compound, system, method, Wiberg bond order from Ba to the ligand's phosphoryl O, lowest Wiberg bond order from Ba to water, highest Wiberg bond order from Ba to water
aqueous [Ba(HPO4)(H2O)8], "capped square antiprismatic, singlet, ligand bound by 1 phosphoryl O, protonated at phosphoryl O; ligand, in any protonation state: phosphate", ωB97M-V/SMD//B3LYP-D4 with no outer waters, 0.04, 0.03, 0.04